amorphous AlOF model, ligand transfer F* + NbCl5 → Cl* + NbFCl4, which hands Cl to a top Al atom (originally bonded to 4 F and 2 O), 1.39 nm² cell by RPBE//r2SCAN+rVV10 (remark: r2SCAN+rVV10 missed its lab check on barriers; a higher saddle may lie on the way; a lower path may exist; one site of one small amorphous model; the barrier may be largely the molecule's release from another site; the starting site has a lower form) → activation barrier (from the adsorbed state) 1.48 eV, transition-state energy (relative to the separated reactants) 1.12 eV, reverse barrier (from the adsorbed products) -0.01 eV, overall barrier (largest rise from any state to a later one, desorption included) 1.49 eV
a-In-Ga-O (cation ratio In:Ga = 1:2), Ga atom (bonded to 4 O at 1.84 to 1.87 Å), defect-free, quenched sample 7 by LAK on r2SCAN geometries (remark: such values missed their lab check; a learned potential made the glass) → quadrupole coupling C_Q of ⁷¹Ga 12.7 MHz
organosilicate glass (SiCOH) with one methyl group to three Si (modelled as Si30C10O55H30), reaction Si-CH3 + CH3OH → Si-OCH3 + CH4 of one molecule with one Si-CH3 bond, at one 1.83 Å bond picked as typical, with the attacked Si bonded to O at 1.61, O at 1.62, O at 1.64 and C at 1.83 Å, and the leaving C to 3 H and 1 Si at angles of 110°, 111° and 112° to the bond by transition-state theory on r2SCAN+rVV10 (remark: not checked against measurements; the glass is a bond-switching model; no tunnelling or back reaction) → log10 of the prefactor in s⁻¹ (including the zero-point term, 25 °C) 15.0, log10 of the rate constant in s⁻¹ (once the molecule is beside the bond, 400 °C) 0.7, log10 of the rate per bond in s⁻¹ (in equilibrium with the gas at 1 bar, 400 °C) -7.1, log10 of the prefactor in s⁻¹ (including the zero-point term, 400 °C) 13.7, log10 of the rate constant in s⁻¹ (once the molecule is beside the bond, 900 °C) 5.8, log10 of the rate per bond in s⁻¹ (in equilibrium with the gas at 1 bar, 900 °C) -2.1
elementary step SiI₂N(CH₃)₂* → SiIN(CH₃)₂* + I* at the Si/Ti-terminated (0001) surface of Ti₅Si₃ by rev-vdW-DF2 (remark: not checked against measurements; the program warned about an electronic state) → reaction energy (each species adsorbed separately) -1.31 eV